DFT results

With RPBE on r²SCAN geometries, we obtain for Ir solute in Mo3 Si1 (#223) (chemical potentials bounded by the elemental phases or spontaneous vacancy formation, competing compounds not considered) (remark: the same calculation in r2SCAN missed its lab check; this route is in doubt) an equilibrium activation energy Q for diffusion via Mo vacancies in the Mo-rich limit, measured from its lowest-energy site of 5.02 eV and an activation energy for Mo-vacancy-mediated diffusion at equilibrium under Si-rich conditions, referenced to the most stable site of 3.57 eV.
With RPBE on r²SCAN geometries, we obtain for dissolved Cd in Mo2C (Pbcn) (rich limits set by the pure elements or spontaneous vacancies, ignoring other compounds) (remark: the same calculation in r2SCAN missed its lab check) an equilibrium activation energy Q for diffusion via Mo vacancies in the Mo-rich limit, measured from its lowest-energy site of 4.96 eV and an activation energy for Mo-vacancy-mediated diffusion at equilibrium under C-rich conditions, referenced to the most stable site of 4.69 eV.
Calculations on Ta solute in Mo1 P1 (#187) (chemical potentials bounded by the elemental phases or spontaneous vacancy formation, competing compounds not considered) with optB86b-vdW on r²SCAN geometries (remark: the same calculation in r2SCAN missed its lab check; this route is in doubt) yield an equilibrium activation energy Q for diffusion via Mo vacancies in the Mo-rich limit, measured from its lowest-energy site of 6.25 eV and an activation energy for Mo-vacancy-mediated diffusion at equilibrium under P-rich conditions, referenced to the most stable site of 4.88 eV.
Calculations on Sn solute in C1 Mo1 (#187) (chemical potentials bounded by the elemental phases or spontaneous vacancy formation, competing compounds not considered) with PBEsol on r²SCAN geometries (remark: the same calculation in r2SCAN missed its lab check; this route is in doubt) yield an equilibrium activation energy Q for diffusion via Mo vacancies in the Mo-rich limit, measured from its lowest-energy site of 9.08 eV, an activation energy for C-vacancy-mediated diffusion at equilibrium under Mo-rich conditions, referenced to the most stable site of 6.57 eV, an activation energy for Mo-vacancy-mediated diffusion at equilibrium under C-rich conditions, referenced to the most stable site of 8.63 eV and an equilibrium activation energy Q for diffusion via C vacancies in the C-rich limit, measured from its lowest-energy site of 7.92 eV.